Simulation summary

[LAK on r²SCAN geometries] C-doped GaAs (F-43m, 6.25% of Ga sites substituted, 1.4×10²¹ cm⁻³), neutral dopants in a periodic supercell, undoped r2SCAN lattice parameters, without SOC (remark: not checked against measurements; its carriers are neither clearly free nor bound): computed mean energy of the minority-spin impurity band in the gap (above the valence band edge) = 1.30 eV, computed bottom of the minority-spin impurity band in the gap (above the valence band edge) = 0.59 eV, computed top of the minority-spin impurity band in the gap (above the valence band edge) = 1.49 eV, filling of the minority-spin impurity band in the gap = 35 %, share on C of the minority-spin impurity band in the gap = 18 %, share on C's neighbors of the minority-spin impurity band in the gap = 33 %
[DFT (r2SCAN)] diamond (Fd-3m) with N on 0.781% of the C sites (1.4×10²¹ cm⁻³), periodic array of neutral dopants, at the undoped r2SCAN lattice, site symmetry 3m, no spin-orbit coupling (remark: not checked against measurements): computed mean energy of the minority-spin impurity band in the gap (above the valence band edge) = 4.14 eV, computed bottom of the minority-spin impurity band in the gap (above the valence band edge) = 3.82 eV, computed top of the minority-spin impurity band in the gap (above the valence band edge) = 4.39 eV, filling of the minority-spin impurity band in the gap = 0.0 %, share on N of the minority-spin impurity band in the gap = 16 %, share on N's neighbors of the minority-spin impurity band in the gap = 37 %
[HSE06 on r²SCAN geometries] diamond-structure Si (Fd-3m) in which N replaces 1.85% of the atoms (N_N = 9.2×10²⁰ cm⁻³), ordered neutral dopants, r2SCAN lattice parameters of the pristine host, site symmetry 3m, spin-orbit coupling neglected (remark: not checked against measurements; another form is close in energy, and other methods may prefer it): computed mean energy of the minority-spin impurity band in the gap (above the valence band edge) = 1.06 eV, computed bottom of the minority-spin impurity band in the gap (above the valence band edge) = 0.47 eV, computed top of the minority-spin impurity band in the gap (above the valence band edge) = 1.32 eV, filling of the minority-spin impurity band in the gap = 0.0 %, share on N of the minority-spin impurity band in the gap = 10 %, share on N's neighbors of the minority-spin impurity band in the gap = 32 %
[HSE06 on r²SCAN geometries] 3C-SiC (F-43m) with N on 3.12% of the Si sites (1.5×10²¹ cm⁻³), periodic array of neutral dopants, at the undoped r2SCAN lattice, site symmetry 3m, no spin-orbit coupling (remark: not checked against measurements; the valence band edge is ill-defined): computed mean energy of the minority-spin impurity band in the gap (above the valence band edge) = 0.40 eV, computed bottom of the minority-spin impurity band in the gap (above the valence band edge) = 0.10 eV, computed top of the minority-spin impurity band in the gap (above the valence band edge) = 0.63 eV, filling of the minority-spin impurity band in the gap = 100 %, share on N of the minority-spin impurity band in the gap = 24 %, share on N's neighbors of the minority-spin impurity band in the gap = 24 %
[DFT (r2SCAN)] heavily doped SiGe (F-43m) with 3.7% substitution of Ge by N ([N] = 8.7×10²⁰ cm⁻³), ordered alloy host, periodically repeated neutral impurities of 3m point symmetry, r2SCAN lattice of the dopant-free host, spin-orbit coupling not included (remark: not checked against measurements; another form is close in energy, and other methods may prefer it): computed mean energy of the minority-spin impurity band in the gap (above the valence band edge) = 0.59 eV, computed bottom of the minority-spin impurity band in the gap (above the valence band edge) = 0.04 eV, computed top of the minority-spin impurity band in the gap (above the valence band edge) = 0.91 eV, filling of the minority-spin impurity band in the gap = 1 %, share on N of the minority-spin impurity band in the gap = 12 %, share on N's neighbors of the minority-spin impurity band in the gap = 33 %
[DFT (r2SCAN)] 4H-SiC (space group P6₃mc) in which In replaces 2.78% of the Si atoms (1.3×10²¹ cm⁻³), neutral dopants periodically arranged on hexagonal sites (4 C neighbors, symmetry 3m), undoped lattice constants from r2SCAN, SOC omitted (remark: not checked against measurements; another form is close in energy, and other methods may prefer it; its carriers are neither clearly free nor bound; the valence band edge is ill-defined): computed mean energy of the minority-spin impurity band in the gap (above the valence band edge) = 0.20 eV, computed bottom of the minority-spin impurity band in the gap (above the valence band edge) = -0.07 eV, computed top of the minority-spin impurity band in the gap (above the valence band edge) = 0.39 eV, filling of the minority-spin impurity band in the gap = 25 %, share on In of the minority-spin impurity band in the gap = 14 %, share on In's neighbors of the minority-spin impurity band in the gap = 34 %
[LAK on r²SCAN geometries] 3C-SiC (F-43m) with In on 0.926% of the C sites (4.5×10²⁰ cm⁻³), periodic array of neutral dopants, at the undoped r2SCAN lattice, no spin-orbit coupling (remark: not checked against measurements): computed mean energy of the minority-spin impurity band in the gap (above the valence band edge) = 1.65 eV, computed bottom of the minority-spin impurity band in the gap (above the valence band edge) = 1.59 eV, computed top of the minority-spin impurity band in the gap (above the valence band edge) = 1.71 eV, filling of the minority-spin impurity band in the gap = 67 %, share on In of the minority-spin impurity band in the gap = 31 %, share on In's neighbors of the minority-spin impurity band in the gap = 27 %